DFT results

HSE06+D3(BJ)//r2SCAN+rVV10 predicts that a 2-atom Re cluster on the bare, p(2×2)-reconstructed Ge(100) surface with buckled dimers (energetically lowest form found, including reactive binding to the surface) (remark: the same calculation in r2SCAN+rVV10 missed its lab check; an atom lies within the surface; the lowest form lies wholly beneath the top layer; it reacts with the surface, and a lower structure may well be missing) has an Eb = [n E_adatom/slab − E_cluster/slab − (n − 1) E_slab]/n of 0.01 eV and a binding energy per atom relative to free atoms (positive = bound) of 5.73 eV. r2SCAN+rVV10 gives Bi_5 supported on CH3-passivated Si(111), every top-layer Si atom capped by a single CH3 (minimum-energy configuration found, non-reacted with the surface) (remark: this method missed its lab check) an Eb = [n E_adatom/slab − E_cluster/slab − (n − 1) E_slab]/n of 1.79 eV, a single-atom removal energy, referenced to an isolated adatom on the surface of 1.28 eV, a binding energy per atom relative to free atoms (positive = bound) of 1.95 eV and an E_3 + E_2 − EN (adsorbed clusters, N the total number of atoms) of 2.41 eV. rev-vdW-DF2 predicts that a supported Co_3 cluster on bare m-ZrO2(-111) (minimum-energy configuration found, non-reacted with the surface) (remark: the same calculation in r2SCAN+rVV10 missed its lab check; rests on an intact structure that is metastable against reacting with the surface) has an Eb = [n E_adatom/slab − E_cluster/slab − (n − 1) E_slab]/n of 1.30 eV and a single-atom removal energy, referenced to an isolated adatom on the surface of 2.04 eV. PBEsol predicts that a 6-atom Au cluster on W(110), with half a layer of O in threefold hollows (2×1) (lowest form found, unreacted with the surface) (remark: the same calculation in r2SCAN+rVV10 missed its lab check; a larger cell may hold a lower, longer shape) has an Eb = [n E_adatom/slab − E_cluster/slab − (n − 1) E_slab]/n of -0.03 eV, a single-atom removal energy, referenced to an isolated adatom on the surface of 0.00 eV, a formation energy per atom relative to the bulk metal of 0.37 eV, a binding energy per atom relative to free atoms (positive = bound) of 3.36 eV, an E_4 + E_2 − EN (adsorbed clusters, N the total number of atoms) of -0.46 eV and an E_3 + E_3 − EN (adsorbed clusters, N the total number of atoms) of -1.21 eV. PBEsol gives In_5 on ML 1T-PtSe2 (minimum-energy configuration found, non-reacted with the surface) (remark: the same calculation in r2SCAN+rVV10 missed its lab check) an Eb = [n E_adatom/slab − E_cluster/slab − (n − 1) E_slab]/n of 0.18 eV, a single-atom removal energy, referenced to an isolated adatom on the surface of 0.27 eV, a binding energy per atom relative to free atoms (positive = bound) of 2.07 eV and an E_3 + E_2 − EN (adsorbed clusters, N the total number of atoms) of 0.57 eV. RPBE predicts that Sb_5 cluster on TiN(111) with F at 100% of the next-layer N sites (minimum-energy configuration found, non-reacted with the surface) (remark: the same calculation in r2SCAN+rVV10 missed its lab check; rests on an intact structure that is metastable against reacting with the surface; an idealized termination) has an Eb = [n E_adatom/slab − E_cluster/slab − (n − 1) E_slab]/n of 1.96 eV and a single-atom removal energy, referenced to an isolated adatom on the surface of 1.32 eV. r2SCAN+rVV10 predicts that a cluster of 4 Au atoms on Mo(110) precovered with 0.5 ML of O at threefold sites in a (2×1) pattern (minimum-energy configuration found, non-reacted with the surface) (remark: this method missed its lab check; a larger cell may hold a lower, longer shape) has an Eb = [n E_adatom/slab − E_cluster/slab − (n − 1) E_slab]/n of 0.02 eV, a single-atom removal energy, referenced to an isolated adatom on the surface of -0.48 eV, a formation energy per atom relative to the bulk metal of 0.47 eV, a binding energy per atom relative to free atoms (positive = bound) of 3.35 eV and an E_2 + E_2 − EN (adsorbed clusters, N the total number of atoms) of -0.33 eV.